{"formula": "rhombohedral RuBiO3", "sg": "R3c", "case": "+1.6% biaxial strain in the (0001) plane, other dimensions held", "xc": "GGA-PBE", "average nearest-neighbour interatomic distance [Å]": 2.155, "distance from oxygen to the closest atom in its first coordination shell [Å]": 2.089, "longest O–neighbour distance in the first coordination sphere [Å]": 2.103}
{"formula": "orthorhombic Co3Rh", "sg": "Cmmm", "case": "+4.5% shear strain between [001] and [010]", "xc": "GGA-PBE", "average nearest-neighbour interatomic distance [Å]": 2.462, "distance from rhodium to the closest atom in its first coordination shell [Å]": 2.533, "longest Rh–neighbour distance in the first coordination sphere [Å]": 2.628}
{"formula": "L12 FePd3", "case": "+2.4% biaxial strain in the (001) plane, other dimensions held", "xc": "GGA-PBEsol", "average nearest-neighbour interatomic distance [Å]": 2.738, "distance from palladium to the closest atom in its first coordination shell [Å]": 2.738, "longest Pd–neighbour distance in the first coordination sphere [Å]": 2.770}
{"formula": "rhombohedral Nb2CN", "sg": "R-3m", "case": "+2% biaxial strain in the (10-10) plane, other dimensions held", "xc": "GGA-PBEsol", "average nearest-neighbour interatomic distance [Å]": 2.202, "distance from carbon to the closest atom in its first coordination shell [Å]": 2.175, "longest C–neighbour distance in the first coordination sphere [Å]": 2.189}